Crystal & System & Method & σ$_{nn}$(ε = 18%) [GPa] & σ$_{nn}$(ε = 21%) [GPa] & σ$_{nn}$(ε = 24%) [GPa] & σ$_{nn}$(ε = 27%) [GPa] & σ$_{nn}$(ε = 30%) [GPa] & σ$_{nn}$(ε = 30.75%) [GPa] \\
\hline
defect-free single crystal of face-centered cubic Cu & pulled normal to (771) at 0 K with the lateral lattice held and no shear, in its smallest cell, which allows no slip, tension positive & r²SCAN & 20.2 & 21.1 & 21.7 & 21.9 & 21.9 & 21.9 \\